Fe6CoPtNi4 (space group Amm2) / PET-OMat-S (machine-learned potential) (remark: without LO-TO splitting) / highest optical phonon frequency at Γ 288 cm⁻¹
Hf5WZn2 (space group I4/mmm, No. 139) / PET-OMAD-S (machine-learned potential) (remark: without LO-TO splitting) / highest optical phonon frequency at Γ 170 cm⁻¹
TaNb2VN4 (space group Pmm2), +3% biaxial strain in the (001) plane, other dimensions held / DFT (PBEsol) (remark: without LO-TO splitting) / highest optical phonon frequency at Γ 601 cm⁻¹
Hf3Zr2NbN6 (space group P3m1, No. 156) / DFT (PBEsol) (remark: without LO-TO splitting) / highest optical phonon frequency at Γ 661 cm⁻¹
Ir4As4TeS3 (space group R3) / DFT (PBEsol) (remark: without LO-TO splitting) / highest optical phonon frequency at Γ 357 cm⁻¹
ZnHfO3 (space group R3c, No. 161) / vdW-DF (remark: without LO-TO splitting) / highest optical phonon frequency at Γ 725 cm⁻¹
RaBi2O6 (space group P-31m) / PET-MAD-S 1.6 (machine-learned potential) (remark: without LO-TO splitting) / highest optical phonon frequency at Γ 554 cm⁻¹
W2Mn4GeSi (space group P4/mmm, No. 123) / r2SCAN meta-GGA (remark: without LO-TO splitting) / highest optical phonon frequency at Γ 349 cm⁻¹